First-principles data

crystal, symmetry, functional, result
ZnSrGeS4, I-4, GGA-PBEsol, largest longitudinal piezoelectric stress coefficient e 0.20 C/m²; largest longitudinal piezoelectric strain coefficient d 4.3 pC/N; largest longitudinal piezoelectric voltage coefficient g 47.6 mV m/N; largest piezoelectric shear coefficient of any cut 11.4 pC/N; hydrostatic piezoelectric coefficient 0.0 pC/N; largest coupling k² of a plate's longitudinal thickness vibration 0.7 %
MgBeI4, I-4, LDA, largest longitudinal piezoelectric stress coefficient e 0.11 C/m²; largest longitudinal piezoelectric strain coefficient d 6.6 pC/N; largest longitudinal piezoelectric voltage coefficient g 127.8 mV m/N; largest piezoelectric shear coefficient of any cut 22.0 pC/N; hydrostatic piezoelectric coefficient 0.0 pC/N; largest coupling k² of a plate's longitudinal thickness vibration 0.8 %
AlNaI4, Pmn21, r2SCAN+rVV10, largest longitudinal piezoelectric stress coefficient e 0.16 C/m²
Al2LiSe3Br, Cm, GGA-PBEsol, largest longitudinal piezoelectric stress coefficient e 0.14 C/m²; largest longitudinal piezoelectric strain coefficient d 5.8 pC/N; largest longitudinal piezoelectric voltage coefficient g 97.5 mV m/N; largest piezoelectric shear coefficient of any cut 11.4 pC/N; hydrostatic piezoelectric coefficient 3.9 pC/N; largest coupling k² of a plate's longitudinal thickness vibration 0.8 %
AlLiI4, P-42c, LDA, largest longitudinal piezoelectric stress coefficient e 0.07 C/m²; largest coupling k² of a plate's longitudinal thickness vibration 0.5 %